Computed values

## slab of Ge(111) whose top-layer atoms are each capped with one H, etch step (*Ge)SiI3 + HF(g) → *GeH + SiI3F(g) (HF breaking the last Si-Ge back bond), periodic slab with a lateral area of 1.25 nm²
rev-vdW-DF2//r2SCAN+rVV10 results
remark: not checked against measurements
adsorption energy ΔE_ads of the unreacted species (more negative = more strongly bound): -0.22 eV
net energy change from isolated reactants to isolated products: -0.42 eV
relative energy of the adsorbed product state (separated reactants = 0): -0.78 eV
desorption energy of the gas-phase product: 0.35 eV